Simulation summary

| crystal | space group | functional | peak p-type ZT at 600 K with the lattice thermal conductivity scaled from 300 K |
|---|---|---|---|
| NbMg₂N₃ | C2/c | derived from AMSET without the carriers' screening of phonons (r²SCAN's bands fitted to HSE06's, with spin-orbit coupling), and from the phonons' Boltzmann equation (r²SCAN) | 0.0167 |
| aluminum monoselenide | P6₃/mmc | derived from AMSET without the carriers' screening of phonons (r²SCAN's bands fitted to HSE06's, with spin-orbit coupling), and from the phonons' Boltzmann equation (r²SCAN+rVV10) | 0.041 |
| AgGaGeS4 | I-4 | derived from AMSET without the carriers' screening of phonons (r²SCAN's bands fitted to HSE06's, with spin-orbit coupling), and from the phonons' Boltzmann equation (r²SCAN) | 0.301 |
| HgBeSe2 | I-42d | derived from AMSET without the carriers' screening of phonons (r²SCAN's bands fitted to HSE06's, with spin-orbit coupling), and from the phonons' Boltzmann equation (r²SCAN) | 0.45 |
| orthorhombic Cu₂BaSe₂ | - | derived from AMSET without the carriers' screening of phonons (r²SCAN's bands fitted to HSE06's, with spin-orbit coupling), and from the phonons' Boltzmann equation (r²SCAN+rVV10) | 0.366 |
| Ga₄GeSb₂Se | I4̄2m | derived from AMSET without the carriers' screening of phonons (r²SCAN's bands fitted to HSE06's, with spin-orbit coupling), and from the phonons' Boltzmann equation (r²SCAN) | 0.378 |
| BaTe3 | P-421m | derived from AMSET without the carriers' screening of phonons (r²SCAN's bands fitted to HSE06's, with spin-orbit coupling), and from the phonons' Boltzmann equation (r²SCAN+rVV10) | 1.168 |
| BeCdS₂ | I4̄2d | derived from AMSET without the carriers' screening of phonons (r²SCAN's bands fitted to HSE06's, with spin-orbit coupling), and from the phonons' Boltzmann equation (r²SCAN) | 0.135 |